Calculated properties

1. trigonal In<sub>2</sub>GaAl<sub>3</sub>N<sub>6</sub> (P3m1), pressure: 5 GPa: PBE frequency of the lowest Γ-point optical mode (negative values denote imaginary frequencies) 55.64 cm^-1